DFT results

GeIn$_{2}$Te$_{4}$, two-dimensional crystal by PBEsol → DOS within ~0.4 eV of E$_{F}$ 0.273 states/eV per atom